Calculated properties

Q: What does SevenNet-0 (machine-learned potential) give for CuAu-type NiPt (remark: doubtful: the cell and its end members may not have kept one structure)?
A: The mixing enthalpy (reference states: Ni and Pt, both in space group Fm-3m) is -107.2 meV/atom.

Task: estimate the r2SCAN result for L12 Ni3Pt (Pm-3m) (remark: doubtful: it includes the strain energy of another functional's geometry).
Answer: mixing enthalpy (reference states: Ni and Pt, both in space group Fm-3m) -92.87 meV/atom